## ZrB2C (R-3m)
HSE06 results
formation energy: -0.43 eV per atom